Simulation summary

According to hybrid DFT (HSE06), a Si vacancy near the interface of SiO2 on the polar faces of 4H-SiC (3.8 Å into the 4H-SiC from interface 2, the C face, (000-1), of 4H-SiC against SiO2, at a site bonded to 4 C) (remark: one site in one model; the defect moves or rebonds away from this site) has a total spin magnetisation in charge state +2 of 0.00 Bohr magnetons and a d_min(C–C) across the vacancy, q = +2 of 1.52 Å. According to hybrid DFT (HSE06), an N vacancy near the interface of Si3N4 on the polar faces of Al0.25Ga0.75N (3.3 Å into the Al0.25Ga0.75N from interface 2, the N face, (000-1), of Al0.25Ga0.75N against Si3N4, at a site bonded to 1 Al + 3 Ga) (remark: one site in one model) has a total spin magnetisation in charge state +3 of 0.00 Bohr magnetons and a closest Al···Ga approach across the vacancy at charge state +3 of 3.64 Å. At the hybrid DFT (HSE06) level, interstitial-type H defect near the boundary of non-crystalline Al2O3 on non-crystalline In3GaZn2O8 (0.5 Å from interface 1 in a-In3GaZn2O8, bonded to 1 O for q = +1 and to 1 In + 1 Zn for q = -1) (remark: one site in one model) shows a total spin magnetisation in charge state -1 of 0.00 Bohr magnetons, a minimum bond length at the H atom (H–Zn bond), charge state -1 of 1.641 Å and an intrinsic atomic orbital (IAO) partial charge of H in charge state -1 of -0.32 e. At the hybrid DFT (HSE06) level, the N_O-H complex near the amorphous Al2O3/bixbyite In2O3(001) interface (7.2 Å from interface 1, on the bixbyite In2O3 side) (remark: one site in one model; the passivant doesn't stay bonded at the defect) shows a total spin magnetisation in charge state +2 of 0.00 Bohr magnetons. According to hybrid DFT (HSE06), O vacancy with added F near the amorphous HfO2/amorphous In3GaZn2O8 interface (in the amorphous In3GaZn2O8, 6.4 Å away from interface 1) (remark: one site in one model) has a total spin magnetisation in charge state +1 of 0.00 Bohr magnetons, a minimum bond length at the F atom (F–Ga bond), charge state +1 of 1.959 Å and an intrinsic atomic orbital (IAO) partial charge of F in charge state +1 of -0.51 e. At the hybrid DFT (HSE06) level, V_N near the Si4O5N2/Si(001) interface (within a-Si4O5N2, 1.9 Å beyond interface 2, first shell of 3 Si) (remark: one site in one model) shows a total spin magnetisation in charge state -1 of 0.00 Bohr magnetons and a d_min(Si–Si) across the vacancy, q = -1 of 2.30 Å. At the hybrid DFT (HSE06) level, Cr-for-Mo substitution in a freestanding 2H-phase MoS2 monolayer (remark: may be a broken-symmetry spin state; such sites, shapes and spins missed their lab check) shows a total magnetic moment (spin only) in charge state +1 of 1 Bohr magnetons, a total magnetic moment (spin only) in charge state 0 of 0.0 Bohr magnetons and a total magnetic moment (spin only) in charge state -1 of 1 Bohr magnetons. At the hybrid DFT (HSE06) level, P_Se defect in a free-standing 1T-ZrSe2 monolayer (remark: a carrier spreads over the cell; such sites, shapes and spins missed their lab check) shows a total magnetic moment (spin only) in charge state 0 of 1 Bohr magnetons, a d(P–Zr) to the nearest neighbour at q = 0 of 2.52 Å and a Bader charge on P (q = 0) of -1.23 e. At the hybrid DFT (HSE06) level, isolated carbon adatom on an unsupported 2H-MoTe2 monolayer (remark: the same atoms are lower as another defect; may be a broken-symmetry spin state; such sites, shapes and spins missed their lab check) shows a total magnetic moment (spin only) in charge state -1 of 1 Bohr magnetons and a total magnetic moment (spin only) in charge state -2 of 0.0 Bohr magnetons. At the hybrid DFT (HSE06) level, a normal Si-Si bond with added fluorine near the Si(001)/SiO2 interface in model 3 (depth in Si = 1.6 Å, relative to interface 1) (remark: one site in one model; the passivant doesn't stay bonded at the defect; the defect moves or rebonds away from this site) shows a total spin magnetisation in charge state -1 of 0.00 Bohr magnetons, a minimum bond length at the F atom (F–Si bond), charge state -1 of 1.602 Å and an intrinsic atomic orbital (IAO) partial charge of F in charge state -1 of -0.54 e. According to hybrid DFT (HSE06), Hf on Se's site in free-standing monolayer 2H-WSe2 (remark: such sites, shapes and spins missed their lab check) has a total magnetic moment (spin only) in charge state +1 of 1 Bohr magnetons, a d(Hf–W) to the nearest neighbour at q = +1 of 2.67 Å, a Bader charge on Hf (q = +1) of 1.35 e, a total magnetic moment (spin only) in charge state 0 of 0.0 Bohr magnetons, a d(Hf–W) to the nearest neighbour at q = 0 of 2.70 Å and a Bader charge on Hf (q = 0) of 1.30 e. According to hybrid DFT (HSE06), OH-substituted 1T-PtS2 single layer, OH on the S sublattice, free-standing (remark: such sites, shapes and spins missed their lab check) has a total magnetic moment (spin only) in charge state +1 of 0.0 Bohr magnetons, a total magnetic moment (spin only) in charge state 0 of 1 Bohr magnetons and a total magnetic moment (spin only) in charge state -1 of 0.0 Bohr magnetons. At the hybrid DFT (HSE06) level, isolated yttrium adatom on an unsupported 2H-MoSe2 monolayer (remark: the same atoms are lower as another defect; such sites, shapes and spins missed their lab check) shows a total magnetic moment (spin only) in charge state +2 of 1 Bohr magnetons, a d(Y–Se) to the nearest neighbour at q = +2 of 2.70 Å, a height of the Y atom above the outermost atomic plane (q = +2) of 1.89 Å, a Bader charge on Y (q = +2) of 1.60 e, a total magnetic moment (spin only) in charge state +1 of 2 Bohr magnetons and a d(Y–Se) to the nearest neighbour at q = +1 of 2.69 Å. At the hybrid DFT (HSE06) level, interstitial H near the interface of HfO2/SiO2 on Si0.75Ge0.25(001) strained to Si (6.6 Å into the Si0.75Ge0.25 from interface 4, the lower (001) face of Si0.75Ge0.25 against SiO2, bonded to 2 Si at charge +1, bonded to 1 Si at charge -1) (remark: one site in one model) shows a total spin magnetisation in charge state -1 of 0.00 Bohr magnetons, a minimum bond length at the H atom (H–Si bond), charge state -1 of 1.65 Å and an intrinsic atomic orbital (IAO) partial charge of H in charge state -1 of -0.23 e. According to hybrid DFT (HSE06), interstitial H near the interface of Si3N4 on the polar faces of GaN (0.9 Å into the amorphous Si3N4 from interface 2, the N face, (000-1), of GaN against Si3N4, bonded to 1 N at charge +1, bonded to 1 Si at charge -1) (remark: one site in one model) has a total spin magnetisation in charge state -1 of 0.00 Bohr magnetons, a minimum bond length at the H atom (H–Si bond), charge state -1 of 1.478 Å and an intrinsic atomic orbital (IAO) partial charge of H in charge state -1 of -0.17 e. According to hybrid DFT (HSE06), an O vacancy plus added NH near the interface between amorphous HfO2 and the amorphous InGaZn4O7 beneath it (in the amorphous InGaZn4O7, 0.6 Å away from interface 1) (remark: one site in one model; the passivant doesn't stay bonded at the defect) has a total spin magnetisation in charge state +2 of 0.00 Bohr magnetons. At the hybrid DFT (HSE06) level, an O vacancy near the interface of Hf0.5Zr0.5O2/SiO2 on Si(001) (1.8 Å into the amorphous Hf0.5Zr0.5O2 from interface 3, the second interface of SiO2 with Hf0.5Zr0.5O2, at a site bonded to 1 Hf + 1 Si) (remark: one site in one model) shows a total spin magnetisation in charge state +1 of 1 Bohr magnetons, a closest Si···Hf approach across the vacancy at charge state +1 of 4.42 Å and a largest atomic Hirshfeld spin population, on Hf, charge state +1 of 0.76 Bohr magnetons. According to hybrid DFT (HSE06), V_O near the a-Al2O3/a-InGaZn4O7 interface (within a-Al2O3, 5.2 Å beyond interface 1, first shell of 3 Al) (remark: one site in one model) has a total spin magnetisation in charge state 0 of 0.00 Bohr magnetons and a d_min(Al–Al) across the vacancy, q = 0 of 2.90 Å. According to hybrid DFT (HSE06), Sb on Ga's site in free-standing monolayer GaSe (remark: such sites, shapes and spins missed their lab check) has a total magnetic moment (spin only) in charge state 0 of 0.0 Bohr magnetons, a d(Sb–Se) to the nearest neighbour at q = 0 of 2.60 Å, a Bader charge on Sb (q = 0) of 0.59 e, a total magnetic moment (spin only) in charge state -1 of 1 Bohr magnetons, a d(Sb–Ga) to the nearest neighbour at q = -1 of 2.59 Å and a Bader charge on Sb (q = -1) of 0.32 e. According to hybrid DFT (HSE06), In_Se point defect in suspended monolayer InSe (remark: such sites, shapes and spins missed their lab check) has a total magnetic moment (spin only) in charge state +2 of 1 Bohr magnetons, a total magnetic moment (spin only) in charge state +1 of 2 Bohr magnetons, a total magnetic moment (spin only) in charge state 0 of 1 Bohr magnetons and a total magnetic moment (spin only) in charge state -1 of 0.0 Bohr magnetons. At the hybrid DFT (HSE06) level, Ga replacing B next to a vacant N site in a free-standing h-BN monolayer (remark: such sites, shapes and spins missed their lab check) shows a total magnetic moment (spin only) in charge state -1 of 0.0 Bohr magnetons, a d(Ga–N) to the nearest neighbour at q = -1 of 1.95 Å and a Bader charge on Ga (q = -1) of 0.72 e. At the hybrid DFT (HSE06) level, N2-for-S substitution in a suspended 2H-WS2 monolayer (remark: the same atoms are lower as another defect; such sites, shapes and spins missed their lab check) shows a total magnetic moment (spin only) in charge state +1 of 1 Bohr magnetons, a total magnetic moment (spin only) in charge state 0 of 2 Bohr magnetons and a total magnetic moment (spin only) in charge state -1 of 1 Bohr magnetons. At the hybrid DFT (HSE06) level, V_O near the a-HfO2/a-InGa3Zn2O8 interface (distance to interface 2 = 0.7 Å, in a-InGa3Zn2O8, nearest neighbors 1 × Ga, 1 × Hf, 1 × Zn) (remark: one site in one model) shows a total spin magnetisation in charge state +1 of 1 Bohr magnetons, a closest Zn···Hf approach across the vacancy at charge state +1 of 3.53 Å and a largest atomic Hirshfeld spin population, on Ga, charge state +1 of 0.37 Bohr magnetons. At the hybrid DFT (HSE06) level, Al_Ga with an additional H near the a-SiO2/a-InGaZnO4 interface, model 2 (in the amorphous InGaZnO4, 4.1 Å away from interface 1) (remark: one site in one model) shows a total spin magnetisation in charge state +1 of 0.00 Bohr magnetons. According to hybrid DFT (HSE06), an O vacancy near the interface of amorphous HfO2 on amorphous Al2O3 (3.0 Å into the amorphous HfO2 from interface 2, at a site bonded to 2 Hf) (remark: one site in one model) has a total spin magnetisation in charge state 0 of 0.00 Bohr magnetons and a d_min(Hf–Hf) across the vacancy, q = 0 of 3.43 Å. At the hybrid DFT (HSE06) level, interstitial-type H defect near the boundary of non-crystalline Al2O3 on non-crystalline InGa3Zn2O8 (0.6 Å from interface 1 in a-InGa3Zn2O8, bonded to 1 O for q = +1 and to 1 Ga + 1 Zn for q = -1) (remark: one site in one model; the H stays a proton, with its electrons on the stack's own atoms) shows a total spin magnetisation in charge state 0 of 1 Bohr magnetons, a minimum bond length at the H atom (H–O bond), charge state 0 of 0.966 Å, an intrinsic atomic orbital (IAO) partial charge of H in charge state 0 of 0.37 e and a largest atomic Hirshfeld spin population, on Ga, charge state 0 of 0.40 Bohr magnetons. At the hybrid DFT (HSE06) level, V_N near the interface of coherently strained Al0.25Ga0.75N on GaN(0001) (3.6 Å into GaN from interface 2, N-polarity (000-1) face of GaN touching Al0.25Ga0.75N, 4 bonds to Ga) (remark: one site in one model) shows a total spin magnetisation in charge state 0 of 1 Bohr magnetons, a d_min(Ga–Ga) across the vacancy, q = 0 of 2.93 Å and a largest atomic Hirshfeld spin population, on Ga, charge state 0 of 0.16 Bohr magnetons. According to hybrid DFT (HSE06), neighbouring Se vacancies within a single Se atomic plane of free-standing monolayer 1T-PtSe2 (remark: the spin is unsure; may be a broken-symmetry spin state; such sites, shapes and spins missed their lab check) has a total magnetic moment (spin only) in charge state -2 of 0.0 Bohr magnetons. At the hybrid DFT (HSE06) level, a near-interface Si vacancy in HfO2/Si(001) (interface 1: upper (001) face of Si next to HfO2, distance into Si: 1.7 Å, site coordination: 4 Si) (remark: one site in one model; the carrier is trapped on other atoms nearby) shows a total spin magnetisation in charge state -2 of 0.00 Bohr magnetons and a d_min(Si–Si) across the vacancy, q = -2 of 2.49 Å. At the hybrid DFT (HSE06) level, a vacant O site with H and F introduced, near the interface of amorphous HfO2 on amorphous In2O3 (in the amorphous In2O3, 0.6 Å away from interface 1) (remark: one site in one model; its depth differs with its charge) shows a total spin magnetisation in charge state +2 of 0.00 Bohr magnetons. According to hybrid DFT (HSE06), isolated tungsten adatom on an unsupported 2H-WTe2 monolayer (remark: the same atoms are lower as another defect; such sites, shapes and spins missed their lab check) has a total magnetic moment (spin only) in charge state +1 of 5 Bohr magnetons and a total magnetic moment (spin only) in charge state 0 of 6 Bohr magnetons. According to DFT (r2SCAN), an extra Zn atom in amorphous SiOₓ with x = 1.75 (charge 0, mean over cells) (remark: the glass is a bond-switching model) has a total spin moment at the transition state (TS) of the hop of 0 Bohr magnetons, a nearest-neighbor distance of Zn at the transition state of migration of 2.58 Å and an E_strain of the glass (transition state of migration) of 0.35 eV.